CeRhAl4Si2 (cerium rhodium aluminum silicide) (P4/mmm, tetragonal) by GGA-PBE => enthalpy of formation -0.6 eV atom⁻¹
Ba2Cu2NiS4 (barium copper nickel sulfide) (Fddd, orthorhombic) by r²SCAN+rVV10 (remark: the magnetic order is undecided) => magnetization M 0.1 μB per atom
RbNaHgCl4 (Ama2) by r²SCAN+rVV10 => magnetization M 0.0 μB per atom
Gd-Mo-Ru compound Gd2MoRu3 (P63/mmc, hexagonal) by r²SCAN => bulk elastic modulus 160 GPa
Ba2PbTiO6 (Amm2) by HSE => magnetization M 0.0 μB per atom
MnVO4 (manganese vanadium oxide) (P-421m, tetragonal) by r²SCAN => max. atomic moment 2.50 Bohr magnetons, μ_0M_s 0.00 T, FM stabilisation energy against the most favourable competing order -2.7 meV per magnetic atom
hexagonal strontium manganite (P63/mmc, hexagonal) by r²SCAN+U => spin polarisation of the current along its most favourable direction 0.0 %, max. AM spin splitting 0.00 eV, mean altermagnetic spin-splitting energy ⟨ΔE⟩ 0.000 eV, stabilization energy of the best altermagnetic state over the best non-altermagnetic state -60.5 meV per magnetic atom
CrTh2N3 (chromium thorium nitride) (Immm, orthorhombic) by r²SCAN => magnetization M 0.0 μB per atom
Na10Hg2S7 (sodium mercury sulfide) (C2, monoclinic) by r²SCAN => enthalpy of formation -1.1 eV atom⁻¹
Mg5Al2Po3Se5 (Cm, monoclinic) by r²SCAN+rVV10 => ρ_calc 4.44 g/cm^3, atomization energy per atom 3.47 eV atom⁻¹
TaCo3B2 (P6/mmm) by GGA-PBE => magnetization M 0.0 μB per atom
Rb2KMnO4 (rubidium potassium manganese oxide) (Imm2, orthorhombic) by r²SCAN+U => enthalpy of formation -1.7 eV atom⁻¹